compound & symmetry & case & method & remark & result \\
\hline
chalcopyrite magnesium silicon arsenide & - & substitutional ruthenium on the magnesium site (RuMg), 1 out of 10 & PBEsol & - & theoretical energy separation between the highest filled and lowest empty states 0.098 eV \\
TaFeMn$_{2}$O$_{6}$ & No. 146 & neutral vacant iron site (VFe), 40-atom simulation cell & PBEsol & doubtful: the moment doesn't fit the electron count, so bands are partly filled on this k-mesh & theoretical energy separation between the highest filled and lowest empty states 0.000 eV \\
barium metaniobate & No. 55 & substitutional rhenium on the niobium site (ReNb), 1 out of 8 & DD-RSH-CAM & - & theoretical energy separation between the highest filled and lowest empty states 2.663 eV; net spin magnetisation per cell 2 Bohr magnetons \\
ordered Sn$_{0.125}$Ge$_{0.75}$Si$_{0.125}$ & No. 38 & - & LAK & - & theoretical energy separation between the highest filled and lowest empty states 0.000 eV \\